Ac₂YRb₃Se₆ [C2/m] / r2SCAN+rVV10 / mean atoms-in-molecules (AIM) basin volume for Rb 29.3 Å3 / mean atoms-in-molecules (AIM) basin volume for Y 15.9 Å3 / mean atoms-in-molecules (AIM) basin volume for Ac 26.0 Å3 / mean atoms-in-molecules (AIM) basin volume for Se 42.0 Å3
epsilon-InSe / r2SCAN+rVV10 shifted to the HSE06 gap / long-wavelength limit of the optical refractive index n∞ 2.75 / optical permittivity ε_opt 7.58 / refractive index at a wavelength of 589 nm 3.00 / long-wavelength birefringence 0.182 / optical birefringence at 589 nm 0.102 / direct optical absorption onset E_onset at 1 μm⁻¹ 1.25 eV; vs measured: InSe (phase not stated): electronic permittivity = 6.2 (in the basal plane)
kaolinite Al₂Si₂O₉H₄ / r2SCAN+rVV10 / m*_DOS,h 15 m₀ / valence-band effective DOS at 300 K 1.4e+21 cm^-3 / energy separation between the two highest valence bands 0.01 eV
TiCoNiGe [F-43m] / DFT (r2SCAN) / shortest Co–Ge bond length 2.53 Å / shortest Ti–Co bond length 2.53 Å / shortest Ti–Ni bond length 2.53 Å
ZrHSeI [R3m] / hybrid DFT (HSE06) / theoretical Eg^dir 2.63 eV / theoretical SOC-corrected band gap 2.15 eV / theoretical lowest direct energy gap with spin–orbit effects 2.48 eV
PdTe₂O₅ [C2/c] / r2SCAN+rVV10 shifted to the HSE06 gap / long-wavelength limit of the optical refractive index n∞ 2.25 / optical permittivity ε_opt 5.06 / refractive index at a wavelength of 589 nm 2.35 / long-wavelength birefringence 0.038 / optical birefringence at 589 nm 0.024 / direct optical absorption onset E_onset at 1 μm⁻¹ 2.96 eV
CuZr₂Sb [P2₁/m] / DFT (r2SCAN) / theoretical SOC-corrected band gap 0.00 eV
MnRh3 [Cmmm] / DFT (r2SCAN) / largest spin magnetic moment in an atom-centered sphere 3.79 Bohr magnetons
AlCs₃As₂ [P2₁/c] / r2SCAN+rVV10 shifted to the HSE06 gap / theoretical absorption onset energy minus bandgap 0.34 eV / direct optical absorption onset E_onset at 10 μm⁻¹ 2.51 eV / direct optical absorption coefficient α at λ = 589 nm 2.1 per μm / ideal solar cell efficiency for a 0.5 μm thick absorber with direct absorption only 21.2 %
hR24-WB₃ / DFT (r2SCAN) / plasma frequency 3.21 eV / RMS Fermi velocity 6.32 ×10⁵ m/s / ρλ 31.7 ×10⁻¹⁶ Ω m² / plasma frequency along the direction where it is lowest 3.13 eV / largest principal value of ωp 3.36 eV / ρλ product along the best axis 30.8 ×10⁻¹⁶ Ω m²
IrLa₆P₂S₃ [C2/m] / r2SCAN+rVV10 / real part of the dielectric constant at a wavelength of 633 nm 6.9 / dielectric loss factor ε″ at 633 nm wavelength 2.1
Pd7SnBi2P2 [I4/mmm] / DFT (r2SCAN) / average net Bader charge per Pd atom -0.25 e / average net Bader charge per Sn atom 0.80 e / average net Bader charge per Bi atom 0.44 e / average net Bader charge per P atom 0.04 e